Simulation summary

DFT (PBE) run on half-Heusler CoMnSb, substitutional Ag on the Co site, 1/8 substitution finished: substitutional energy = 1.20 eV
DFT (PBEsol) run on CN6SiZr8 (space group C2/m) finished: cell volume per atom = 12.8 A^3/atom
DFT (PBEsol) run on BrN3SnTi2(110) (space group P4/mmm), slab thickness = 8.6 Å finished: DOS near EF (about ±0.2 eV) = 0.285 states/eV per atom
PBE+D3(BJ) run on Cl4N4SnTiZr2 (space group Fmm2) finished: calculated VBM–CBM gap = 1.32 eV